Ta₁₀C₉ (space group R-3m) was studied in r2SCAN meta-GGA, where its ΔH_f equals -0.70 eV per atom. Measurements on TaC0.90 (alloy, γ, Fm-3m) find a formation enthalpy of -132.8 kJ/mol (298 K).
Within r²SCAN+rVV10, InGa₆Sb₂₉ (space group P3m1) is found to have a ΔH_f of -0.04 eV per atom.
Ca₄Ir₂Si (space group P4/mmm) was studied in r2SCAN meta-GGA, where its ΔH_f equals -0.28 eV per atom.
GaVSi₂₂O₄₈ (space group C2) was studied in r2SCAN meta-GGA, where its ΔH_f equals -2.94 eV per atom.
Within r2SCAN meta-GGA, InGaTeSe (space group Pnma) is found to have a ΔH_f of -0.56 eV per atom.
Within r²SCAN+U+rVV10, TaMo₂O₈ (space group Cm) is found to have a ΔH_f of -2.25 eV per atom.
Within r2SCAN meta-GGA, LaTh₃Al₈ (space group Pmmn) is found to have a ΔH_f of -0.49 eV per atom.
Within r2SCAN meta-GGA, ThMgCu₄ (space group F-43m) is found to have a ΔH_f of -0.14 eV per atom.